DFT results

1. LiY3Pd2Ag2 (R-3m): SevenNet-0 (machine-learned potential) formation energy from the elements -0.31 eV per atom
2. In2PAs (Pm): PBE0 calculated band-gap energy 1.47 eV